Simulation summary

According to PBEsol, Pt4MgNa (space group P-6, no. 174) has a density of 14.85 g/cm³, a mean distance to the nearest neighbour of 2.755 Å, a lattice constant a of 4.801 Å, a lattice constant c of 4.636 Å and a mean distance from the Na site to its 12 nearest neighbours of 2.804 Å. At the PBE level, AlScSi2O7 (space group C2, no. 5) (-1.5% biaxial strain in the (100) plane) shows a hole mass (harmonic mean over directions) of 2.286 m_e, an energy relative to the unstrained cell of 4.078 meV/atom and a mean in-plane stress, positive in tension of -3.780 GPa. At the MACE-MPA-0 (machine-learned potential) level, CuNiS2 (space group P-6m2) shows a volume of 16 Å³/atom. According to Stillinger-Weber (force field), ordered Cd0.5Hg0.5S0.5Se0.5 (space group P3m1, no. 156) (-0.75% uniaxial strain along [11-20]) has a volume of 26 Å³/atom. According to LDA, AlGa5P5As (space group Cm, no. 8) (+1% biaxial strain in the (001) plane, other dimensions held) (remark: doubtful) has an electron effective mass of 0.23 m_e. According to r2SCAN, Mg4SnSiO8 (space group F-43m) has a formation energy of -2.7 eV/atom. According to PET-MAD-S 1.6 (machine-learned potential), InAuPdSn (space group P3m1) (remark: without LO-TO splitting) has a highest zone-center phonon of 184 cm-1. At the PBEsol level, FeCd13 (space group C2/m) (+1.5% uniaxial strain along [010]) (remark: doubtful) shows an energy relative to the unstrained cell of 0.376 meV/atom.